Simulation summary

Q: What does PBEsol on HSE06 geometries give for a vanadium-on-magnesium substitution in magnesium oxide (charge +2, spin 1/2, about D4h symmetry)?
A: The integrated spin density summed over all Mg sites is 0.01 electrons, the integrated spin density summed over all O sites is 0.06 electrons and the integrated spin density summed over all V sites is 0.93 electrons.

Q: What does DD-PBE0 on HSE06 geometries give for a magnesium interstitial in silicon (net charge +1, spin state S = 1/2, defect symmetry ~Td) (remark: probably depends on the cell's size; sensitive to the k-mesh)?
A: The integrated spin density summed over all Mg sites is 0.09 electrons and the integrated spin density summed over all Si sites is 0.91 electrons.